{"formula": "Al2Mo3Ti3", "sg": "No. 155", "xc": "DFT (PBEsol)", "density of states within about 0.4 eV of the Fermi level [states/eV per atom]": 1.094}
{"formula": "CuS4SbSn", "sg": "No. 74", "case": "point defect Pb_Sn, 1 out of 4", "xc": "r²SCAN+SOC", "density of states within about 0.4 eV of the Fermi level [states/eV per atom]": 0.301}
{"formula": "Cu5Mg", "sg": "No. 216", "xc": "r²SCAN+D4", "density of states within about 0.4 eV of the Fermi level [states/eV per atom]": 0.342}
{"formula": "Ag2Ca", "sg": "No. 74", "case": "neutral point defect Ag_Ca, 24 atoms per supercell", "xc": "r²SCAN+D4", "density of states within about 0.4 eV of the Fermi level [states/eV per atom]": 0.362}
{"formula": "CoFe3Ni6Pd2", "sg": "No. 6", "case": "neutral point defect Ni_Pd (next to 2 Co, 4 Fe, 4 Ni and 2 Pd), 24 atoms per supercell", "xc": "hybrid DFT (HSE06)", "density of states within about 0.4 eV of the Fermi level [states/eV per atom]": 0.214, "spin polarisation near the Fermi level [%]": -11.69, "net spin moment of the cell [μB]": 35.05, "largest spin moment on one atom [μB]": 3.558}
{"formula": "S4TaW", "sg": "No. 59", "xc": "HSE06+D3(BJ)", "density of states within about 0.4 eV of the Fermi level [states/eV per atom]": 0.287}
{"formula": "PtRh2Sn", "sg": "No. 123", "xc": "DFT (r2SCAN)", "density of states within about 0.4 eV of the Fermi level [states/eV per atom]": 0.764}
{"formula": "Ge4NiPtZr2", "sg": "No. 6", "case": "neutral point defect Pt_Ni, 32 atoms per supercell", "xc": "DFT (r2SCAN)", "density of states within about 0.4 eV of the Fermi level [states/eV per atom]": 0.416}
{"formula": "Ag4Cu3", "sg": "R-3m", "case": "neutral Cu vacancy (next to 3 Ag and 9 Cu), 28-atom cell", "xc": "r²SCAN+SOC", "density of states within about 0.4 eV of the Fermi level [states/eV per atom]": 0.272}
{"formula": "Pt2Se3", "sg": "No. 12", "case": "neutral point defect Se_i, 30 atoms per supercell", "xc": "DFT (LDA)", "density of states within about 0.4 eV of the Fermi level [states/eV per atom]": 0.290}
{"formula": "W2PtAl3", "sg": "R-3m", "xc": "DFT (r2SCAN)", "density of states within about 0.4 eV of the Fermi level [states/eV per atom]": 0.380, "shear modulus (Hill average) [GPa]": 131.1, "Young's modulus (Hill average) [GPa]": 325.7, "elastic constant C11 [GPa]": 364.4, "elastic constant C12 [GPa]": 113.3, "elastic constant C13 [GPa]": 116.8}
{"formula": "B2Fe3", "sg": "No. 71", "xc": "DFT (r2SCAN)", "density of states within about 0.4 eV of the Fermi level [states/eV per atom]": 0.513, "spin polarisation near the Fermi level [%]": -44.63, "largest spin moment on one atom [μB]": 2.275}
{"formula": "CoPtSe4", "case": "neutral point defect Se_Co in a sheet, 36 atoms per supercell", "xc": "DFT (PBEsol)", "density of states within about 0.4 eV of the Fermi level [states/eV per atom]": 0.645}
{"formula": "Nb2ScSi2", "sg": "No. 127", "xc": "DFT (PBEsol)", "density of states within about 0.4 eV of the Fermi level [states/eV per atom]": 0.478}
{"formula": "Fe2MnNi", "sg": "No. 187", "case": "neutral point defect v_Mn, 36 atoms per supercell", "xc": "N12", "density of states within about 0.4 eV of the Fermi level [states/eV per atom]": 1.593, "spin polarisation near the Fermi level [%]": -25.43, "largest spin moment on one atom [μB]": 2.897}
{"formula": "AlCo6Ge", "sg": "No. 123", "case": "neutral point defect Ge_Al, 32 atoms per supercell", "xc": "DFT (r2SCAN)", "density of states within about 0.4 eV of the Fermi level [states/eV per atom]": 0.598, "spin polarisation near the Fermi level [%]": -46.97, "net spin moment of the cell [μB]": 35.99, "largest spin moment on one atom [μB]": 1.893}